First-principles data

- Si(CH2SiH3)(OH)2-OSiH3 (solvent: water), dash indicates the target bond, before onset of attack: B3LYP-D4/C-PCM Si–O distance to the leaving group 1.630 angstrom
- the gas-phase reaction Si(OCH3)3(CH2CH2CH3) + Si(O)(OSiH3)2 → Si(OCH3)(OSiH3)2(OSi(OCH3)2(CH2CH2CH3)), second reactant: a molecular model of a silanone, which is an Si=O; surface modeled: silica: ωB97X-D3(BJ) r(Si–O) of the reacting bond in the first reactant 1.64 angstrom, Mayer bond index for the Si-O bond that reacts in the first reactant 1.21, Si Hirshfeld charge (first reactant) 0.51 e
- the second intermediate in the aqueous cleavage of the Si-O bond of Si(OH)2(O⁻)-OSiH3 (a cluster model of SiO2 in an alkali) by HF with H3O⁺, 3 further explicit waters, etchant at 1 mol/L, its parts already together, associative path; at this point: adduct: B3LYP-D4/C-PCM Si–O distance to the leaving group 1.895 angstrom, silicon–fluorine distance in the new bond 1.689 angstrom, ∠(new ligand–central atom–leaving group) 178 degrees
- the third transition state in the aqueous cleavage of the Si-O bond of SiF3-OSi(CH3)3 (a cluster model of a silylated oxide or low-k film) by OH⁻, 3 further explicit waters, etchant at 1 mol/L, associative path; at this point: 2 H transfers: B3LYP-D4/C-PCM Si–O distance to the leaving group 1.805 angstrom, absolute value of the imaginary frequency 362 cm^-1